First-principles data

substrate-free Hf₀.₅Zr₀.₅O₂ film 5 cation layers thick, cut parallel to the (101) plane of the tetragonal P42/nmc crystal, indexed on a 3.6 × 3.6 × 5.2 Å cell, Hf and Zr in alternate planes, with 1 × (3 O replaced by 2 N) on each face per 45 Å² cell by one-shot HSE06 on r2SCAN+rVV10 orbitals and geometries (remark: not checked against measurements; it may have no barrier to the lower form; only metastable; the k-mesh can miss a band edge) => depth of the conduction band minimum below the higher of the two surface vacuum levels 2.12 eV, electron affinity of the surface with the lower vacuum level 1.76 eV
a free-standing (101) film of 3 cation layers cut from rutile (P42/mnm) SnO2, bare by r2SCAN+rVV10 (remark: not checked against measurements; the k-mesh can miss a band edge) => electron affinity (EA) based on the bulk conduction band edge, averaged over the top and bottom surfaces 6.14 eV